First-principles data

O(2×2)/Ru(0001) surface with hcp-site O at 1/4 ML coverage, C atom (bonded to 2 O and C) of intact adsorbed tBuCOOH, θ = 0.99 nm⁻²; PBEsol ΔSCF on r2SCAN+rVV10 geometries (remark: not checked against measurements); core-level C 1s binding-energy shift (relative to C bonded to 2 O and C in gaseous tBuCOOH, after adding the adsorbate-free surface's work function): -1.85 eV
bare W(110) surface, tetrakis(dimethylamido)hafnium adsorbed on a full inhibitor layer of acetic acid (bound by AcOH → C2H3O2* + ½ H2; 7.4 per nm²), less one molecule per cell,, A = 1.48 nm² per cell; rev-vdW-DF2//r2SCAN+rVV10 (remark: not checked against measurements); molecular adsorption energy, E(surface + molecule) − E(surface) − E(molecule): -0.44 eV
Mo (molybdenum) [Im$\bar{3}$m], randomly distributed substitutional P on Mo sites, mean over directions with stationary atoms, 3.0 defects for every 100 sites of the host lattice; PBEsol + Kubo-Greenwood (remark: not checked against measurements); residual resistivity ρ$_{0}$: 22.8 μΩ·cm; concentration-normalised residual resistivity of the defects: 7.6 μΩ cm per % of sites
zinc-blende gallium phosphide [F$\bar{4}$3m], In at the Ga position (In$_\text{Ga}$), neutral, defect concentration 1 × 10²⁰ cm⁻³; PBEsol (partly with r2SCAN force constants) + T-matrix and Boltzmann transport (remark: the same calculation in r2SCAN missed its lab check); κ$_{lat}$(200 K): 72.3 W m⁻¹ K⁻¹; κ$_{lat}$(400 K): 37.0 W m⁻¹ K⁻¹; κ$_{lat}$(600 K): 25.0 W m⁻¹ K⁻¹
oxygen vacancy located in the (11$\bar{2}$0) 180° domain wall of wurtzite-structure ZnO, armchair IDB, q = +2, 1 defect per 116 Å² of wall, rigid planar wall motion; r2SCAN+rVV10 (remark: not checked against measurements); clean-wall barrier for an equal wall area: 0.975 eV
zinc-blende GeSi [F-43m], N on Ge's site, ordered model, neutral, 1 unpaired electron, N relaxed off the site, 1e20 defects/cm³; PBEsol (partly with r2SCAN force constants) + T-matrix and Boltzmann transport (remark: the same calculation in r2SCAN missed its lab check; leaves out scattering by the defect's spin or reorientation; from a small supercell, whose images affect the defect strongly; the real, disordered material conducts heat much less well); relative decrease in lattice thermal conductivity κ$_{L}$ at 300 K: 64 %; increase in thermal resistivity at 300 K: 17 m K/kW
B31 nickel monosilicide, Mg at the Ni position (Mg$_\text{Ni}$); RPBE (remark: not checked against measurements); P$_{min}$, lowest principal value of the elastic dipole tensor P$_{ij}$ (P > 0 for expansion): 9.3 eV; P$_{2}$, elastic dipole tensor eigenvalue with P$_{1}$ ≤ P$_{2}$ ≤ P$_{3}$ (positive for expansion): 11.1 eV; highest principal component of the elastic dipole tensor, P$_{max}$ (positive for expansion of the host): 11.3 eV
parallel-stacked bilayer MoS$_{2}$ along the AbA BcB → AbA CaC sliding path, at 1 GPa vertical pressure, sites listed from the bottom up, capitals for anions; DFT (LDA) (remark: not checked against measurements); shear domain wall energy (Frenkel-Kontorova model): 1.287 eV/nm; tensile DW energy (FK model): 2.071 eV/nm; domain wall width w$_{tensile}$ (FK model): 4.82 nm
the reaction RhI2* → RhI* + I* on Si-terminated MnP-type RhSi(011) (axes b < a < c); r2SCAN+rVV10//rev-vdW-DF2 (remark: the same calculation in rev-vdW-DF2 missed its lab check); activation energy from the adsorbed reactant: 0.39 eV
Sn on Ga's site with added F near the interface of amorphous SiO$_{2}$ on amorphous InGaZnO$_{4}$ (model 2), 2.5 Å into the a-InGaZnO$_{4}$ from interface 1; HISS (remark: one site in one model; includes a wider rearrangement of the stack; its depth differs with its charge; the same calculation in HSE06 missed its lab check); thermodynamic charge-state transition energy (+2/0) measured from the valence band top of amorphous InGaZnO$_{4}$: 1.00 eV
free-standing α-Al$_{2}$O$_{3}$(11$\bar{2}$0) slab (corundum, R$\bar{3}$c) with 6 cation layers, indexed with a = 4.8 Å, b = 4.8 Å, c = 13.0 Å, 2 × (O → NH) per 36 Å² on each surface; r2SCAN+rVV10 (remark: not checked against measurements); (d_1,2 − d$_{bulk}$)/d$_{bulk}$ for cation planes numbered from the surface (mean over both sides of the slab): -2.5 %; (d_2,3 − d$_{bulk}$)/d$_{bulk}$ for cation planes numbered from the surface (mean over both sides of the slab): 0.5 %; (d_3,4 − d$_{bulk}$)/d$_{bulk}$ for cation planes numbered from the surface (mean over both sides of the slab): 0.0 %
intermediate in the aqueous cleavage of the Si-Cl bond of SiH(SiH3)2-Cl (a cluster model of silicon after a halogen's etch) by HF, 3 further explicit waters, etchant at 1 mol/L, associative path; at this point: adduct; B3LYP-D4/C-PCM; silicon–chlorine separation along the bond to the leaving group: 2.777 Å; interatomic distance between Si and F in the new bond: 1.711 Å; new bond–leaving group bond angle: 175 °
am-InGaZnO$_{4}$, Zn atom (bonded to 5 O; 2.49 Å from the defect) at interstitial H (charge -1; as a hydroxyl; nearest metals Zn at 2.4 Å, Zn at 2.5 Å, Zn at 2.6 Å, In at 2.6 Å and Ga at 2.8 Å); LAK on r2SCAN geometries (remark: such values missed their lab check; a learned potential made the glass; it may ionize in a larger cell; metals trap two of the electrons, and in HSE06 such forms are almost never as stable as charge +1); QCC C_Q for Zn-67: 14.7 MHz
amorphous In-Ga-Zn-O (In:Ga:Zn = 1:2:1), O atom (bonded to 3 In and 1 Ga; 2.85 Å from the defect) at an O vacancy (charge +2; the missing O was bonded to 1 In, 2 Ga and 1 Zn; nearest metals Ga at 2.4 Å, Zn at 2.5 Å, In at 2.5 Å, Ga at 2.8 Å and Ga at 3.6 Å); HSE06 on r2SCAN geometries (remark: such values missed their lab check; a learned potential made the glass); ¹⁷O quadrupolar coupling constant C_Q: -3.04 MHz
amorphous In-Zn-O with In:Zn = 1:5, O atom (of a hydroxyl; neighbours Zn at 2.07 Å (which has 4 O), Zn at 2.08 Å (4 O), In at 2.30 Å (5 O); H at 0.973 Å; 0.97 Å from the defect) at an O vacancy holding two H (charge +2; as one H on metal and a hydroxyl; the missing O was bonded to 3 In; nearest metals In at 2.1 Å, In at 2.2 Å, In at 2.9 Å, Zn at 3.5 Å and In at 3.6 Å); HSE06 ΔSCF on r2SCAN geometries (remark: a learned potential made the glass; without the cell's charged background, about 0.2 eV higher per unit of positive charge); O 1s BE shift vs. mean O BE of the defect-free film: 1.82 eV
clean (0001) surface of β-Si$_{3}$N$_{4}$, C atom (in C2H5S; bonded to 3 H and C) of reacted EtSH (split into C2H5S (on N and Si) and H (on Si)), θ = 0.67 nm⁻²; PBEsol ΔSCF on r2SCAN+rVV10 geometries (remark: not checked against measurements; the surface is metastable, as it has a lower form; other products may be lower); C 1s CLS (reference: C bonded to 3 H and C in gas-phase C2H5SH): -0.19 eV